First-principles data

According to r2SCAN+rVV10, the (11-20) surface of YNi2CuGa4 (R-3m) (4.1 Å film) has a density of states N(E) averaged over approximately E_F ± 0.2 eV of 0.583 states/eV per atom.